DFT results

2H-AlN, Wᵢ | hybrid DFT (HSE06) (remark: a lower state may be missing; this method missed its lab check on levels) | ZPL energy for hole capture by the +1 charge state: 2.96 eV | E_rel (h⁺ capture at q = +1): 0.62 eV | avg. phonon energy (h⁺ capture at q = +1): 87 meV | HR factor S, lower limit (h⁺ capture, charge state +1): 7.1 | classical barrier for nonradiative hole capture in charge state +1: 2.22 eV | Eem (radiative h⁺ capture, initial charge +1): 2.34 eV
C (#227), Te_C, defect charge -1, spin moment 1 μB, off-site Te configuration, n_def = 1×10²⁰ cm⁻³, scattering by free carriers excluded | r²SCAN + T-matrix and Boltzmann transport (remark: this method missed its lab check on dopants that give free carriers; leaves out scattering by the defect's spin or reorientation) | kL (T = 200 K): 512 W m-1 K-1 | kL (T = 400 K): 297 W m-1 K-1 | kL (T = 600 K): 282 W m-1 K-1
SiH₂I* → SiH₂* + I* on the Ni/Si-terminated NiSi(010) surface (lattice parameters b < a < c) | optB88-vdW//rev-vdW-DF2 (remark: not checked against measurements) | reaction energy for separately adsorbed reactants and products: -0.76 eV
Si (Fd-3m) doped with 1.56 at.% substitutional Al (7.7×10²⁰ cm⁻³), periodic dopants in the neutral charge state, lattice vectors of the r2SCAN-relaxed undoped host, spin-orbit effects omitted | TASK on r²SCAN geometries (remark: not checked against measurements) | impurity scattering potential for holes (rms matrix element times cell volume) at q = 0.58 Å⁻¹ and 0.29 eV from the valence band edge: 82 eV Å³
clean molybdenum (110) surface, reaction Ru(EtCp)(NC4H4) → C11H12NRu* + H* (by C-H scission; Ru(EtCp)(NC4H4) = (ethylcyclopentadienyl)(pyrrolyl)ruthenium), surface cell area 1.12 nm² | optB88-vdW//r²SCAN+rVV10 (remark: r2SCAN+rVV10 missed its lab check on barriers) | apparent barrier (transition state vs. separated reactants): -3.46 eV
CH₃CH₂C(O)CHCCC(a) → CH₃CHC(O)CHCCC(a) + H(a) on the Ir(211) facet | harmonic transition-state theory on r²SCAN+rVV10//rev-vdW-DF2 (remark: the same calculation in rev-vdW-DF2 missed its lab check on barriers) | decadic logarithm of the forward rate coefficient in s⁻¹ at 200 °C: 8.1 | decadic logarithm of the forward rate coefficient in s⁻¹ at 300 °C: 8.8 | decadic logarithm of the forward rate coefficient in s⁻¹ at 400 °C: 9.3 | log10 of the reverse reaction rate per site in s⁻¹ at unit coverages and 300 °C: 2.3
organosilicate glass (SiCOH) in porous form (methyl:Si = 2:3, cell formula Si₂₇C₁₈O₄₅H₅₄), one Cl2 molecule, at the migration bottleneck of one glass model, centred 2.71 Å from the nearest atom before gas insertion, tightest contact 2.78 Å from guest Cl to host H | r²SCAN on r²SCAN+rVV10 geometries (remark: not checked against measurements; the glass is a bond-switching model; for the intact gas, which may also react with the glass; what the saddle joins is unconfirmed; the barrier is only a lower bound for its path) | Ea for permeation (highest transition state on the easiest route through the glass vs. the free gas): 0.00 eV | diffusion barrier (highest point on the lowest-barrier path through the glass, relative to the lowest-energy site): 0.19 eV
amorphous SiO2 with 4.1 OH per nm², dimethylbis(methylcyclopentadienyl)hafnium adsorbed on a full inhibitor layer of (dimethylamino)trimethylsilane (bound by SiMe3(NMe2) + H* → SiC3H9* + C2H7N; 2.8 per nm²), 1.45 nm² cell | HSE06-D3(BJ)//r²SCAN+rVV10 (remark: not checked against measurements; one patch of a glass that a learned potential made; the slab has a lower form) | adsorption energy for molecular (undissociated) adsorption, negative if favourable: -0.72 eV
free-standing ZrO₂ slab (parent phase: polar orthorhombic Pca21, orientation: (010), cation layers: 8), polar axis ∥ c, surface O-to-F exchange (2 F per O) at a coverage of 2 exchanged O per 27 Å² on each face | HSE06 on r²SCAN+rVV10 geometries (remark: this method missed its lab check; the k-mesh can miss a band edge) | mean bulk-based ionization potential (IP) of the top and bottom surfaces: 8.65 eV
O vacancy near an interface of the ZrO₂/SiO₂/Si(001) stack, a-SiO₂ on the top Si(001) face, 2.2 Å into the SiO₂ from interface 1, site coordination 2 Si | HISS (remark: one site in one model; shallow levels aren't counted) | charge state stable for all Fermi levels in the Si band gap: 0.00 e
β-Ga₂O₃ (1̄01) twin boundary | DFT (r2SCAN) (remark: from thin grains and few k-points, so it can be tenths of an eV off; the two grains' band edges are offset, which narrows the gap) | highest filled level measured from the bulk valence band maximum: 0.34 eV | lowest empty level referenced to the bulk CBM: -0.17 eV
benzotriazole adsorbed on bare α-Al2O3(0001), not dissociated, surface concentration 0.73E14 cm-2 | r²SCAN+rVV10 | total Bader charge summed over the adsorbate atoms, net of nuclear charge: -0.04 e | vacuum level shift ΔE_vac due to adsorption: -0.38 eV
β-N₄Si₃, C_Si-Ge_Si complex, C1 geometry, q = -2 | DFT (r2SCAN) (remark: further local modes may be missing) | interatomic distance d_C–N from the defect C, averaged over 3 adjacent N atoms: 1.496 angstrom | net spin magnetic moment: 0 μ_B
rutile-structured TiO₂, (101) layer biaxially strained by -3%, P21/c space group | DFT (PBEsol) (remark: not checked against measurements) | lowest zone-center optical phonon frequency of the 24-atom cell without LO-TO splitting: 49 1/cm | maximum zone-center optical frequency ω_max for the 24-atom cell excluding LO-TO splitting: 842 1/cm
B substituting for the Si atom at a dangling-bond site (three C back bonds) near the interface between SiO₂ and the polar faces of 4H-SiC, 0.8 Å deep in 4H-SiC, interface 1, Si-face (0001) 4H-SiC/SiO₂ | DFT (r2SCAN) (remark: one site in one model; one charge is only metastable; the same calculation in HSE06 missed its lab check) | position of the 0/-1 charge transition level relative to the valence-band maximum of 4H-SiC: 2.77 eV | position of the -1/-2 charge transition level relative to the valence-band maximum of 4H-SiC: 3.39 eV
unmodified Cu₂O (111) surface, ordered monolayer of the phosphonic acid C6H6F9O3P (R-PO(OH)2 → RPO3H* + H*, R = 1H,1H,2H,2H-perfluorohexyl, H* on a surface anion), packing density 1.61 molecules/nm², 1 per supercell | optB88-vdW on rev-vdW-DF2 geometries (remark: this kind of calculation missed its lab check; such changes were mostly too negative; a non-stoichiometric surface may be more stable; protons moved, so the layer isn't quite the equation's product; includes a rearrangement of the surface) | Φ_coated − Φ_uncoated (step in E_vac at zero band bending): -0.89 eV
bare TiN(100), reaction [C5H7O2]* + WF6 → F* + [C5H7O2]WF5* at a full inhibitor layer of acetylacetone (enol) (bound by Hacac → C5H7O2* + ½ H2; 3.4 per nm²), less one molecule per cell,, 1.78 nm² cell, gas at 10 Pa | transition-state theory on optB88-vdW//r²SCAN+rVV10 (remark: not checked against measurements; from a constrained structure, not a true saddle; its electronic state is in doubt; other bonds change too; the adsorbed precursor is ionized, so this holds only at about one per cell; with estimated vibrations) | log10 of the net rate per site in s⁻¹ at 250 °C, ignoring competing reactions: 3.6 | log10 of the net rate per site in s⁻¹ at 400 °C, ignoring competing reactions: 2.9 | log10 of the net rate per site in s⁻¹ at 550 °C, ignoring competing reactions: 2.5
a free-standing (101) film of 8 cation layers cut from polar orthorhombic (Pca21) Hf0.5Zr0.5O2, polar axis c, Hf and Zr in alternate planes, with 2 × (OH⁻ added on the positive face and H⁺ added on the negative face) per 37 Å² cell | PBEsol on r²SCAN+rVV10 geometries (remark: not checked against measurements) | bulk energy of the parent phase with respect to monoclinic P21/c bulk: 55.2 meV per cation
Si(110) with adsorbed H covering the rest of the surface, band of the Si-P stretch of PH2 bonded to Si (mixed with the motion of the slab's own bonds; one mode per cell) at the reacting site after the step PH3(g) → PH2* + H* (at two bonded surface atoms (bare Si and bare Si)), 1.3 nm² surface cell | r²SCAN+rVV10 (remark: the product may have lower forms) | ω_harm: 455 1/cm
LuAu₃ intermetallic (#59), r2SCAN-optimized geometry with lattice parameters a < c < b | r²SCAN + Boltzmann transport with a constant mean free path (remark: this method missed its lab check; the mean Hall coefficient's sign depends on the scattering that is assumed; the bands' parts of the mean Hall coefficient nearly cancel, so unequal scattering could change even its sign) | ordinary RH at 295 K (H ∥ a, low-field limit, negative if electron-like): -0.493 ×10⁻¹⁰ m³/C | low-field Hall coefficient R0 for H ∥ b at T = 295 K: 0.268 ×10⁻¹⁰ m³/C | ordinary Hall coefficient R0 in the low-field limit (T = 295 K, H ∥ c, negative for electrons): 2.33 ×10⁻¹⁰ m³/C | orientation-averaged normal Hall coefficient at 295 K (low field, negative for n-type conduction): 0.701 ×10⁻¹⁰ m³/C
Ti-alloyed polar Pca2₁ Hf₀.₅Zr₀.₅O₂ with Ti on 6.25% of cation sites, (111) film, εxx = εyy = -2%, single SQS cell (Hf₁₅Zr₁₅Ti₂O₆₄), lowest unconstrained switching pathway found, 32 f.u. switched | DFT (PBEsol) (remark: not checked against measurements) | polarization switching barrier: 23.3 meV per formula unit
splitting of chemisorbed CH₃N into adsorbed CH₂N and a hydrogen adatom on Si-terminated NbSi₂(101̄2) | harmonic transition-state theory on RPBE//rev-vdW-DF2 (remark: the surface itself rearranges) | decadic logarithm of the forward rate coefficient in s⁻¹ at 200 °C: 3.0 | decadic logarithm of the forward rate coefficient in s⁻¹ at 300 °C: 4.7 | decadic logarithm of the forward rate coefficient in s⁻¹ at 400 °C: 6.0 | log10 of the reverse reaction rate per site in s⁻¹ at unit coverages and 300 °C: 7.4
amorphous In-Ga-Zn-O (In:Ga:Zn = 2:1:3), O atom (bonded to 2 In and 1 Zn; to 3 In and 1 Zn without the defect; 2.72 Å from the defect) at an O vacancy (charge 0; the missing O was bonded to 1 In and 2 Zn; nearest metals In at 1.2 Å, Zn at 2.3 Å, Zn at 2.4 Å, In at 3.0 Å and Zn at 3.1 Å) | HSE06 on r²SCAN geometries (remark: such values missed their lab check; a learned potential made the glass; includes a lasting rearrangement of the glass) | oxygen-17 quadrupolar coupling C_Q: 6.37 MHz
isolated system of one neutral hydrogen atom and one neutral gallium atom, classical trajectories on the repulsive branch of the lowest potential curve found, Ga impinging on stationary H, laboratory impact energy | scalar-relativistic r²SCAN (remark: not checked against measurements) | nuclear stopping cross section at 7017 eV: 159 eV Å² | nuclear stopping cross section at 21051 eV: 212 eV Å² | nuclear stopping cross section at 70170 eV: 256 eV Å² | nuclear stopping cross section at 210509 eV: 238 eV Å²